Simulation summary

Mn2AlO6, film, in (10-10) orientation,, approximately 8 Å thick, indexed in the unit cell of the ordered structure
functional: DFT-PBEsol
workfunction: 6.00 eV

VNi, film, in (110) orientation,, ~9 Å thick ({100} of the parent cubic lattice)
functional: DFT-HSE06
workfunction: 4.26 eV

BaSrRu2O6 (I-42m), (100) facet, d_slab = 8.3 Å
functional: DFT-r2SCAN
workfunction: 4.38 eV

RuPt (R-3m), (11-20) surface, 8.1 Å film
functional: MS-PBEl
workfunction: 4.90 eV

BaAgSn (P4/nmm), (100) facet, d_slab = 12.2 Å
functional: DFT-PBEsol
workfunction: 3.05 eV

Ti5AlSn2 (I4/mcm), (100) facet, d_slab = 10.5 Å
functional: DFT-HSE06
workfunction: 4.36 eV

RhPdGa (I4mm), (110) facet, d_slab = 12.3 Å
functional: MVS
workfunction: 4.90 eV

AuZn4Ga (P4/mmm), (110) facet, d_slab = 4.8 Å
functional: mTASK
remark: doubtful
workfunction: 4.05 eV

Mg2NiAg (Fm-3m), (110) facet, d_slab = 6.7 Å
functional: DFT-PBEsol
workfunction: 4.08 eV

PtPd (P-6m2), (11-20) facet, d_slab = 12.2 Å
functional: r2SCAN+SOC
workfunction: 5.03 eV

GdCo2B2C (I4/mmm), (100) facet, d_slab = 3.5 Å
functional: DFT-r2SCAN
remark: doubtful
workfunction: 3.71 eV

Y3GaSe2 (Immm), (010) facet, d_slab = 14.4 Å
functional: optPBE-vdW
workfunction: 3.59 eV

LuCd, film, in (110) orientation,, around 13 angstroms thick, outermost cadmium swapped out for palladium
functional: HISS+SOC
remark: doubtful
workfunction: 3.43 eV

W (Pm-3n), (110) surface, 8.0 Å film
functional: DFT-PBEsol
workfunction: 4.66 eV
experimental value: W (Im-3m): work function = 5.25 eV ((110) face, clean surface)

RuFeSi (Cmcm), (100) facet, d_slab = 3.8 Å
functional: rVV10+SOC
workfunction: 5.17 eV

Ge2S3Te, 2D form
functional: TASK
remark: doubtful
workfunction: 5.08 eV